{"compound": "Cd2CoO3", "space_group": "Cc", "method": "r2SCAN", "remark": "not the ground state", "average volume per atom [Å³/atom]": 14.6}
{"compound": "ordered Al0.6Ga0.4As", "space_group": "Imm2", "method": "TM", "average volume per atom [Å³/atom]": 22.6}
{"compound": "AsHf4N2Sb", "space_group": "P-6m2", "method": "HSE03", "average volume per atom [Å³/atom]": 16.0}
{"compound": "ordered Zr0.5Hf0.5Ru", "space_group": "Fm-3m", "method": "SCAN", "average volume per atom [Å³/atom]": 16.9}
{"compound": "Cs2NiF6", "space_group": "Fm-3m", "method": "PET-OMat-S (machine-learned potential)", "average volume per atom [Å³/atom]": 20.6}
{"compound": "La2CoNiO6", "space_group": "R-3", "method": "HSE06", "average volume per atom [Å³/atom]": 11.3}
{"compound": "AlTe", "space_group": "R-3m", "system": "(0001) biaxial strain, ε = +1.5%", "method": "PBEsol+D3", "average volume per atom [Å³/atom]": 30.5}
{"compound": "HfO6TaY", "space_group": "P42nm", "method": "PBEsol", "average volume per atom [Å³/atom]": 12.8}